O atom adsorbed on Mo(110) at a CH2CHCH2 precoverage of 2.7 nm⁻², supercell area of 1.12 nm² by rev-vdW-DF2 -> shortest interfacial O–Mo bond, adsorbate O to surface Mo 2.05 angstrom